DFT results

SrCo4Si2 (P4/nmm) was studied in r²SCAN, where its volume per atom equals 16 A^3/atom.

Zr3TeO8 (P1) was studied in G0W0 from r2SCAN (with r2SCAN's spin-orbit coupling added), where its calculated minimum direct band gap (G0W0+SOC) equals 4.65 eV and its calculated energy difference between the lowest direct and fundamental quasiparticle gaps (G₀W₀ including spin–orbit coupling) equals 0.31 eV.